Calculated properties

| formula | space group | case | functional | remark | result |
|---|---|---|---|---|---|
| interface between Bi (0001) and wurtzite-type ZnO (10−10) | - | - | r2SCAN+rVV10 | this method failed a lab check: a work of adhesion's change between two substrates | contact angle 55 degrees |
| CuAuAl2S4 | I-42m | - | r²SCAN | - | field gradient Vzz (Au) -6.65 ×10²¹ V/m²; field gradient's asymmetry (Au) 0.00 |
| MgIrPt2 | Cmmm | - | r²SCAN | - | field gradient Vzz (Ir) 11.3 ×10²¹ V/m²; field gradient's asymmetry (Ir) 0.16 |
| K4Au2BiSb | Amm2 | - | r2SCAN+rVV10 | - | field gradient Vzz (Au) -45.0 ×10²¹ V/m²; field gradient's asymmetry (Au) 0.06; quadrupole coupling size (Au) 595 MHz; highest NQR line (Au) 298 MHz |
| AgHgPO4 | Fdd2 | - | r²SCAN | - | field gradient Vzz (Hg) -35.2 ×10²¹ V/m²; field gradient's asymmetry (Hg) 0.44; quadrupole coupling size (Hg) 329 MHz; highest NQR line (Hg) 170 MHz |
| strontium gallate | P21/c | Mn atom occupying a Ga lattice site (Mn_Ga), site 4e at 0.22 0.56 0.37, in the growth that favours it most | r2SCAN with HSE06 band edges | further charges may be stable | formation energy with Fermi level at valence band top (charge 0) 0.99 eV |
| Nb6VCr | I4/mmm | - | r2SCAN with spin–orbit coupling | - | magnetic anisotropy constant 0.089 MJ/m³; magnetic anisotropy energy 0.037 meV per magnetic atom |
| low-temperature germanium disulfide | Fdd2 | - | r2SCAN+rVV10 | - | rms displacement at 298 K (Ge, a) 0.109 Å; rms displacement at 298 K (Ge, b) 0.105 Å; rms displacement at 298 K (Ge, c) 0.139 Å; rms displacement at 298 K (S, a) 0.138 Å; rms displacement at 298 K (S, b) 0.140 Å; rms displacement at 298 K (S, c) 0.174 Å |
| Y3ScO6 | Cmc21 | native Y interstitial (Y_i), in the growth that favours it most | r2SCAN with HSE06 band edges | further charges may be stable | formation energy with Fermi level in mid gap -0.27 eV |
| SrFeIrAs2 | I-4m2 | - | r²SCAN | - | field gradient Vzz (Ir) 9.11 ×10²¹ V/m²; field gradient's asymmetry (Ir) 0.11; quadrupole coupling size (Ir) 180 MHz; highest NQR line (Ir) 90.1 MHz |
| Cr2NiIr9 | P4/mmm | - | r2SCAN with spin–orbit coupling | - | orbital moments (spins along c, Ni) 0.002 μB; orbital moments (spins along [110], Ni) 0.005 μB |
| HgCdS2 | P3m1 | - | r2SCAN+rVV10 | - | rms displacement along one axis at 0 K (Hg) 0.049 Å; rms displacement along one axis at 0 K (Cd) 0.048 Å; rms displacement along one axis at 0 K (S) 0.054 Å |
| SrPdPt3B | P6/mmm | - | r²SCAN | - | highest NQR line (B) 0.209 MHz |
| Rb2As3 | Fmmm | - | HSE06 with spin–orbit coupling | - | undoped Seebeck coefficient (a, 600 K) 356 μV/K; undoped Seebeck coefficient (a, 900 K) 234 μV/K; undoped Seebeck coefficient (b, 600 K) 606 μV/K; undoped Seebeck coefficient (b, 900 K) 435 μV/K; undoped Seebeck coefficient (c, 600 K) 3 μV/K; undoped Seebeck coefficient (c, 900 K) -38 μV/K |
| amorphous MgNiAl (atomic ratio Mg:Ni:Al = 60:21:19) | - | - | r²SCAN | a learned potential made the glass | Young's modulus 60.703 GPa |
| ZrCoIrGa | F-43m | 193Ir Mössbauer spectrum | r²SCAN | - | quadrupole splitting (Ir) -0.14 mm/s; field gradient Vzz (Ir) -0.92 ×10²¹ V/m²; field gradient's asymmetry (Ir) 0.00 |